Simulation summary

An O atom (in C2H4O2; bonded to H and C; donating an H bond to O) of reacted acetic acid (turned into C3H7O2 (with CH3 from the slab, on Si)) on amorphous SiO2 with 4.1 Si-CH3 per nm² (coverage 0.69 per nm²) was studied in PBEsol ΔSCF on r2SCAN+rVV10 geometries (remark: its lab check passed, but had no case like this; one small patch, and a learned potential made the glass; other products may be lower), where its EB(O 1s) (adsorbate-free surface E_vac = 0, calibrated to one experimental line) equals 537.19 eV and its O 1s core-level shift with respect to the substrate line equals -0.12 eV.